DFT results

At the revTPSS level, hafnium at the niobium position in lithium orthoniobate (I-43m, cubic) (1 in every 4 substituted) (remark: doubtful: it includes the strain energy of another functional's geometry) shows a substitution energy E_sub of 0.09 eV. At the DFT (LDA) level, copper at the silver position in Zr3Ag (Pm-3n, cubic) (1 in every 8 substituted) (remark: doubtful: it includes the strain energy of another functional's geometry) shows a substitution energy E_sub of 0.26 eV. At the r2SCAN+D3(BJ) level, tellurium at the antimony position (site 1 of 3) in ordered InP0.625Sb0.375 (Pm, monoclinic) (1 in every 6 substituted) shows a substitution energy E_sub of 0.02 eV. At the PET-OMAD-S (machine-learned potential) level, rhodium at the titanium position (8-fold site) in Mn5Si3-type pentatitanium trisilicide (1 in every 20 substituted) shows a substitution energy E_sub of -0.19 eV.